r2SCAN+rVV10 shifted to the HSE06 gap gives NdI₂Br (space group C2/m) (remark: 4f levels left out) an onset of direct absorption at 1 per μm of 3.90 eV, a theoretical onset above band gap of 0.37 eV, an onset of direct absorption at 10 per μm of 4.13 eV, a direct absorption at 589 nm of 0.00 per μm and an efficiency of an ideal solar cell 0.5 μm thick by direct absorption of 0.2 %.

r2SCAN shifted to the HSE06 gap predicts that Fr3NbF8 (space group I-42m) has an onset of direct absorption at 1 per μm of 6.61 eV, a theoretical onset above band gap of 0.50 eV, an onset of direct absorption at 10 per μm of 7.39 eV, a direct absorption at 589 nm of 0.00 per μm and an efficiency of an ideal solar cell 0.5 μm thick by direct absorption of 0.0 %.

r2SCAN+rVV10 shifted to the HSE06 gap predicts that MgWO₃(TeO₃) (space group R3) has an onset of direct absorption at 1 per μm of 4.90 eV, a theoretical onset above band gap of 0.49 eV, an onset of direct absorption at 10 per μm of 4.91 eV, a direct absorption at 589 nm of 0.00 per μm and an efficiency of an ideal solar cell 0.5 μm thick by direct absorption of 0.0 %.

r2SCAN+rVV10 shifted to the HSE06 gap predicts that KTbSnCl₆ (space group P-31c) (remark: 4f levels left out) has an onset of direct absorption at 1 per μm of 4.98 eV, a theoretical onset above band gap of 0.13 eV, an onset of direct absorption at 10 per μm of 4.98 eV, a direct absorption at 589 nm of 0.00 per μm and an efficiency of an ideal solar cell 0.5 μm thick by direct absorption of 0.0 %.

r2SCAN+U+rVV10 shifted to the HSE06 gap gives CsBiCo2Cl8 (space group R-3) an onset of direct absorption at 1 per μm of 4.12 eV, a theoretical onset above band gap of 0.04 eV, an onset of direct absorption at 10 per μm of 4.39 eV, a direct absorption at 589 nm of 0.00 per μm and an efficiency of an ideal solar cell 0.5 μm thick by direct absorption of 0.0 %.

r2SCAN+rVV10 shifted to the HSE06 gap gives CsRb2CdCl5 (space group I4/mcm) an onset of direct absorption at 1 per μm of 4.95 eV, a theoretical onset above band gap of 0.12 eV, an onset of direct absorption at 10 per μm of 6.43 eV, a direct absorption at 589 nm of 0.00 per μm and an efficiency of an ideal solar cell 0.5 μm thick by direct absorption of 0.0 %.

r2SCAN+rVV10 shifted to the HSE06 gap predicts that C₁₅H₁₄F₂N₂O (space group P2₁2₁2) has an onset of direct absorption at 1 per μm of 5.07 eV, a theoretical onset above band gap of 0.35 eV, an onset of direct absorption at 10 per μm of 5.45 eV, a direct absorption at 589 nm of 0.00 per μm and an efficiency of an ideal solar cell 0.5 μm thick by direct absorption of 0.0 %.

r2SCAN+rVV10 shifted to the HSE06 gap predicts that C₁₂H₁₈N₄ (space group P2₁/c) has an onset of direct absorption at 1 per μm of 4.12 eV, a theoretical onset above band gap of 0.07 eV, an onset of direct absorption at 10 per μm of 4.12 eV, a direct absorption at 589 nm of 0.00 per μm and an efficiency of an ideal solar cell 0.5 μm thick by direct absorption of 0.0 %.